First-principles data

Within scalar-relativistic Hartree-Fock, an isolated pair of neutral B and Pt atoms (lowest electronic state found, classical scattering by the repulsive part of the potential, by centre-of-mass energy) (remark: not checked against measurements) is found to have a momentum-transfer cross section at 100 eV of 2.54 Å², a momentum-transfer cross section at 300 eV of 1.53 Å², a momentum-transfer cross section at 1000 eV of 0.743 Å² and a momentum-transfer cross section at 3000 eV of 0.339 Å². the Al + Sr system (two neutral atoms in free space) (lowest-lying state found, classical elastic scattering, repulsive part of the interaction, vs. relative kinetic energy) was studied in scalar-relativistic r2SCAN (remark: not checked against measurements), where its momentum-transfer cross section at 100 eV equals 3.95 Å², its momentum-transfer cross section at 300 eV equals 2.15 Å², its momentum-transfer cross section at 1000 eV equals 1.03 Å² and its momentum-transfer cross section at 3000 eV equals 0.474 Å².